With HSE06, we obtain for a neutral vacancy on the Te sublattice (V_Te) (next to 2 Ni) in nickel tin telluride (NiSnTe4) in P2/m, no. 10 (24-atom supercell, referenced to the pure elements) (remark: doubtful: it includes the strain energy of another functional's geometry) a defect formation enthalpy ΔHf of 0.29 eV. Calculations on a neutral vacancy on the Ga sublattice (V_Ga) (site 1 of 2) in InGa3P2As2 in Amm2, no. 38 (32-atom supercell, referenced to the pure elements) with r²SCAN (remark: doubtful) yield a defect formation enthalpy ΔHf of 3.94 eV. Calculations on a neutral Si vacancy in GdAl2Si2 in P-3m1 (30-atom cell, from the pure elements) with MACE-MPA-0 (machine-learned potential) yield a defect formation enthalpy ΔHf of 1.72 eV. With PBEsol, we obtain for a neutral vacancy on the In sublattice (V_In) (site 3 of 8) in In8P4As3Sb in Cm, no. 8 (32-atom supercell, referenced to the pure elements) (remark: doubtful) a defect formation enthalpy ΔHf of 3.66 eV. With r²SCAN+D3(BJ), we obtain for a neutral vacancy on the Cl sublattice (V_Cl) in a sheet of copper molybdenum chloride (Cu2MoCl6) (36-atom supercell, referenced to the pure elements) (remark: doubtful: it includes the strain energy of another functional's geometry) a defect formation enthalpy ΔHf of 2.03 eV. With optB88-vdW, we obtain for a neutral Ta antisite on the Te site (Ta_Te) (2-fold site) in tantalum telluride (TaTe5) in Cmcm, no. 63 (36-atom supercell, Ta-rich conditions) (remark: doubtful: it includes the strain energy of another functional's geometry) a defect formation enthalpy ΔHf of 1.33 eV. With r²SCAN, we obtain for a neutral Br vacancy in a sheet of ScOBr (24-atom cell, from the pure elements) a defect formation enthalpy ΔHf of 3.94 eV. With PBEsol, we obtain for a neutral vacancy on the In sublattice (V_In) in intermetallic TaFe4In in F-43m, no. 216 (24-atom supercell, referenced to the pure elements) a defect formation enthalpy ΔHf of 2.59 eV. Calculations on a neutral vacancy on the Si sublattice (V_Si) (site 1 of 2) in Sn3Si4Ge7 in R3, no. 146 (28-atom supercell, referenced to the pure elements) with revTPSS (remark: doubtful: it includes the strain energy of another functional's geometry) yield a defect formation enthalpy ΔHf of 2.24 eV. Calculations on a neutral vacancy on the Ni sublattice (V_Ni) (3-fold site) in titanium niobium nickel germanide (Ti4NbNi3Ge4) in Pm, no. 6 (24-atom supercell, referenced to the pure elements) with PBEsol yield a defect formation enthalpy ΔHf of 2.01 eV. Calculations on a neutral vacancy on the Zn sublattice (V_Zn) (site 1 of 2) in cadmium zinc oxide (CdZn3O4) in R-3m, no. 166 (32-atom supercell, referenced to the pure elements) with r²SCAN yield a defect formation enthalpy ΔHf of 4.91 eV. With r²SCAN, we obtain for a neutral vacancy on the Ti sublattice (V_Ti) (site 2 of 2) in titanium iron sulfide (Ti3FeS6) in P-31c, no. 163 (40-atom supercell, referenced to the pure elements) a defect formation enthalpy ΔHf of 4.30 eV. Calculations on a neutral C interstitial in Zr8CO3 in C2/m (36-atom cell, from the pure elements) with PBEsol yield a defect formation enthalpy ΔHf of -1.70 eV. With MS-B86bl, we obtain for a neutral Pd self-interstitial (Pd_i) in intermetallic PtPdSn4 in P4/mmm, no. 123 (24-atom supercell, referenced to the pure elements) (remark: doubtful: it includes the strain energy of another functional's geometry) a defect formation enthalpy ΔHf of 0.53 eV. Calculations on a neutral Ge antisite on the Ir site (Ge_Ir) (site 3 of 3) in Sr2Ir4GeSb3 in P-4m2, no. 115 (30-atom supercell, referenced to the pure elements) with HSE06 (remark: doubtful: it includes the strain energy of another functional's geometry) yield a defect formation enthalpy ΔHf of 1.15 eV. Calculations on a neutral Li interstitial defect (Li_i) in sodium iridium sulfide (NaIrS2) in P-3m1, no. 164 (36-atom supercell, referenced to the pure elements) with LDA (remark: doubtful: it includes the strain energy of another functional's geometry) yield a defect formation enthalpy ΔHf of 0.40 eV. With GAM, we obtain for a neutral Si vacancy (12-fold site) in Ti2MoC2Si in P3m1 (48-atom cell, from the pure elements) (remark: doubtful: it includes the strain energy of another functional's geometry) a defect formation enthalpy ΔHf of 3.19 eV. Calculations on a neutral vacancy on the Te sublattice (V_Te) (site 3 of 3) in Cd7S3SeTe3 in R3m, no. 160 (42-atom supercell, referenced to the pure elements) with HSE06 (remark: doubtful: it includes the strain energy of another functional's geometry) yield a defect formation enthalpy ΔHf of 2.44 eV. Calculations on a neutral vacancy on the Nb sublattice (V_Nb) in strontium pyroniobate (Sr2Nb2O7) in C2/m, no. 12 (33-atom supercell, referenced to the pure elements) with LDA (remark: doubtful: it includes the strain energy of another functional's geometry) yield a defect formation enthalpy ΔHf of 14.60 eV. Calculations on a neutral vacancy on the In sublattice (V_In) (site 1 of 5) in intermetallic MgIn12Sn3 in P4/mmm, no. 123 (32-atom supercell, referenced to the pure elements) with PBEsol yield a defect formation enthalpy ΔHf of 0.43 eV. With r²SCAN, we obtain for a neutral vacancy on the Ga sublattice (V_Ga) in indium gallium phosphide (In3GaP4) in Pmm2, no. 25 (32-atom supercell, referenced to the pure elements) a defect formation enthalpy ΔHf of 4.79 eV. With MACE-MPA-0 (machine-learned potential), we obtain for a neutral vacancy on the Mg sublattice (V_Mg) in spinel magnesium indium selenide (28-atom supercell, referenced to the pure elements) a defect formation enthalpy ΔHf of 3.07 eV. Calculations on a neutral vacancy on the Mn sublattice (V_Mn) in a sheet of manganese disulfide (MnS2) (36-atom supercell, Mn-rich conditions) with LDA (remark: doubtful: it includes the strain energy of another functional's geometry) yield a defect formation enthalpy ΔHf of 4.23 eV. With PBEsol, we obtain for a neutral vacancy on the Co sublattice (V_Co) (next to 5 Ag, 2 Co and 5 Cu) in intermetallic Co3Ag2Cu3 in Cm, no. 8 (24-atom supercell, referenced to the pure elements) a defect formation enthalpy ΔHf of 0.10 eV. With PET-OMat-S (machine-learned potential), we obtain for a neutral Sn antisite on the Si site (Sn_Si) (site 2 of 2) in SnSi2Ge3 in P2_1, no. 4 (24-atom supercell, referenced to the pure elements) a defect formation enthalpy ΔHf of 0.19 eV. With PET-MAD-S 1.6 (machine-learned potential), we obtain for a neutral vacancy on the N sublattice (V_N) (site 1 of 2) in In5N2As2Sb in Cm, no. 8 (30-atom supercell, referenced to the pure elements) a defect formation enthalpy ΔHf of 0.75 eV. Calculations on a neutral N interstitial defect (N_i) in intermetallic SrRh2Ga2 in I4/mmm, no. 139 (25-atom supercell, referenced to the pure elements) with PBEsol yield a defect formation enthalpy ΔHf of 0.63 eV. Calculations on a neutral Sc self-interstitial (Sc_i) in scandium platinum aluminum silicide (Sc2Pt4AlSi3) in P-4m2, no. 115 (40-atom supercell, referenced to the pure elements) with r²SCAN yield a defect formation enthalpy ΔHf of 2.47 eV. Calculations on a neutral Zr self-interstitial (Zr_i) in Hf3ZrS4Se4 in P2/m, no. 10 (24-atom supercell, referenced to the pure elements) with MACE-MPA-0 (machine-learned potential) (remark: doubtful: it includes the strain energy of another functional's geometry) yield a defect formation enthalpy ΔHf of -1.70 eV. With PBEsol, we obtain for a neutral Ca vacancy in CaPt3P in Pm (30-atom cell, from the pure elements) a defect formation enthalpy ΔHf of 3.67 eV. With MACE-MPA-0 (machine-learned potential), we obtain for a neutral H interstitial defect (H_i) in scandium gallium oxide (ScGaO3) in P6_3/mmc, no. 194 (30-atom supercell, referenced to the pure elements) a defect formation enthalpy ΔHf of 0.00 eV. Calculations on a neutral vacancy on the Br sublattice (V_Br) in Fr4ClBr3 in Pm-3m, no. 221 (32-atom supercell, referenced to the pure elements) with PBEsol yield a defect formation enthalpy ΔHf of 3.89 eV.